First-principles data

PBEsol predicts that the calcium copper fluoride CaCuF$_4$ in P2$_1$/c has a largest spin moment on one atom of 0.724 μB. r2SCAN predicts that CdCu$_2$SiSe$_4$ in I$\bar{4}$2m has a hole mass (harmonic mean over directions) of 0.332 m_e. HSE06 predicts that Pb3ZnSe2Te2 in R-3m has a calculated band gap of 0.43 eV. PBEsol gives the Ir-Ga compound IrGa$_2$ in Immm an energy of formation of -0.37 eV per atom. HSE06 predicts that the iron nickel zinc carbide FeNi$_5$Zn$_2$C$_2$ in I4/mmm has an energy of formation of 0.08 eV per atom. r2SCAN predicts that Al$_6$P$_5$As in P3m1 (at 1.5 gigapascals) has a change in volume of -1.627 %. PBEsol predicts that Ca$_3$Sr$_3$As$_4$P$_2$ in P$\bar{6}$2m has a bulk modulus of 48 GPa. AM05 predicts that Hf3Zr3C in P1 (remark: doubtful: it includes the strain energy of another functional's geometry) has an energy of formation of -0.22 eV per atom. MACE-MPA-0 (machine-learned potential) predicts that the barium lanthanum niobium oxide Ba$_2$LaNbO$_6$ in R$\bar{3}$ (biaxial ε$_∥$ = -1.6%, (0001) plane) has an energy relative to the unstrained cell of 5.358 meV/atom and a mean in-plane stress, positive in tension of -3.162 GPa. PBEsol gives La2Co4Bi3As in Amm2 a volume of 20.4 Å³ per atom. HSEsol predicts that the La-Ni compound La$_2$Ni in I4/mcm has a volume of 26.0 Å³ per atom. LDA gives Cu$_2$CdSiS$_2$Te$_2$ in Fmm2 (remark: doubtful: the gap is so narrow that the bands may be inverted) a mean electron mass of 0.14 electron masses. PBEsol gives the cadmium mercury zinc telluride CdHg$_4$Zn$_3$Te$_8$ in R3m an elastic constant C44 of 14.71 GPa, a Poisson's ratio (Hill average) of 0.334, a longitudinal speed of sound in a polycrystal of 3.084 km/s, a transverse speed of sound in a polycrystal of 1.538 km/s and an elastic Debye temperature of 161.9 K. PET-OMAD-S (machine-learned potential) predicts that the Pt-Cu-Ni compound Pt$_2$Cu$_5$Ni in I4/mmm (biaxial ε$_∥$ = -2%, (100) plane) has an energy relative to the unstrained cell of 9.173 meV/atom and a mean in-plane stress, positive in tension of -6.061 GPa. HSE06 gives Ge6SSe3Te2 in Pmm2 a mean electron mass of 0.17 electron masses. PBEsol predicts that the La-Ni-Ag compound LaNi$_4$Ag in F$\bar{4}$3m has a shear modulus (Hill average) of 52.74 GPa, a Young's modulus (Hill average) of 140.7 GPa, an elastic constant C11 of 199.4 GPa, an elastic constant C12 of 112.2 GPa, an elastic constant C44 of 59.87 GPa and a Poisson's ratio (Hill average) of 0.334.